Simulation summary

Crystal & System & Theory & Remark & Isotropic ¹¹⁵In hyperfine coupling [MHz] & Principal ¹¹⁵In hyperfine value (smallest in size) [MHz] & Principal ¹¹⁵In hyperfine value (middle in size) [MHz] & Principal ¹¹⁵In hyperfine value (largest in size) [MHz] \\
\hline
amorphous InGaZnO4 of low density (5.24 g/cm³) & In atom (neighbours O at 2.07, 2.10, 2.13, 2.16 and 2.32 Å; nearest metal Zn at 2.97 Å; 4.09 Å from the defect) at an O vacancy holding two H (charge +1; as one H on metal and a hydroxyl; the missing O was bonded to 1 In, 1 Ga and 1 Zn; nearest metals Ga at 1.7 Å, Zn at 2.0 Å, Zn at 2.9 Å, In at 3.0 Å and In at 3.6 Å) & HSE06 on r²SCAN geometries & not checked against measurements; a learned potential made the glass; this method's Ga and In couplings were 30 to 70% too small in two measured radicals; the isotropic part lacks core polarization & 260 & 255 & 256 & 269 \\